DFT results

Q: What does DFT-HSE06 give for Nb4Rh4SbAs3 (P-43m)?
A: The calculated band gap Eg is 0.00 eV.

Task: estimate the DFT-r2SCAN result for Ba2LaNbO6 (C2/m) (+1% uniaxial deformation along [010]).
Answer: calculated band gap Eg 3.59 eV

Task: estimate the HISS result for Ge2C (I-4m2) (remark: doubtful).
Answer: calculated band gap Eg 0.82 eV

Task: estimate the DFT-HSE06 result for ordered GeSe0.25Te0.75 (Cmmm).
Answer: calculated band gap Eg 0.24 eV